DFT results

- TiMo2Ru3 (space group P4/mmm, #123): DFT (r2SCAN) density of states within about 0.2 eV of the Fermi energy 0.813 states/eV per atom
- ScAgTe2 (space group P-421m): DFT-PBEsol (remark: without LO-TO splitting) maximum zone-center phonon frequency (no LO-TO splitting) 201 cm-1